{"formula": "Sn3Pd2Ca2Ge", "sg": "Cm, monoclinic", "xc": "PBEsol", "mean atomic volume [A^3/atom]": 22}
{"formula": "RuLaC2", "sg": "Cmcm, orthorhombic", "xc": "BEEF-vdW", "mean density of states in a window of roughly ±0.2 eV centred on EF [states/eV per atom]": 0.559}
{"formula": "GaLaN2", "sg": "P3121, trigonal", "case": "-3.6% strain applied along the [0001] axis", "xc": "PBEsol", "strain energy [meV per atom]": 10.65, "uniaxial tensile stress (negative in compression) [GPa]": -6.422}
{"formula": "TiMoReS6", "sg": "P3m1", "case": "on the lattice of TiMoReSe6", "xc": "r2SCAN+rVV10", "remark": "doubtful", "net magnetic moment μ [Bohr magnetons per atom]": 0.0}